Simulation summary

Calculations on a neutral Fe-on-Rh antisite in cubic Fe1 Nb6 Rh1 (Pm-3, No. 200) (supercell size: 32 atoms, reference: pure elements) with hybrid DFT (HSE06) (remark: doubtful: it includes the strain energy of another functional's geometry) yield a defect formation energy of 2.99 eV.